DFT results

Task: estimate the a fit to the RPA's screening (on r2SCAN's bands) result for AlCd2AgS4 (I-42m).
Answer: inverse range of the screening 1.25 Å⁻¹

Q: What does r2SCAN meta-GGA give for Cu4CdZnSn2S8 (P-42m)?
A: The density is 4.69 g/cm³, the energy above competing phases is 10 meV/atom and the cohesive energy is 3.56 eV/atom.

Task: estimate the HSE06 hybrid DFT result for CaGeO3 (I4_1/a).
Answer: magnetic moment 0.00 μB/atom

Task: estimate the r2SCAN+rVV10 result for Zr2Se2S (C2/m).
Answer: density 5.64 g/cm³, energy above competing phases 17 meV/atom, cohesive energy 5.78 eV/atom and states at Fermi level 0.49 per eV per atom